According to a collision-limit estimate on PBE0-D3(BJ), the gas-phase reaction AlH3(PMe3) → AlH3 + PMe3 (remark: not checked against measurements) has a maximum possible log10 k∞ at 200 °C, k∞ in s⁻¹ of 3.5, a maximum possible log10 k∞ at 300 °C, k∞ in s⁻¹ of 5.8 and a maximum possible log10 k∞ at 400 °C, k∞ in s⁻¹ of 7.5. According to a collision-limit estimate on ωB97M-V//PBE0-D3(BJ), the gas-phase reaction HfCp2Me2 → HfCpMe2 + Cp (remark: not checked against measurements) has a maximum possible log10 k∞ at 200 °C, k∞ in s⁻¹ of -26.5, a maximum possible log10 k∞ at 300 °C, k∞ in s⁻¹ of -18.1 and a maximum possible log10 k∞ at 400 °C, k∞ in s⁻¹ of -12.3.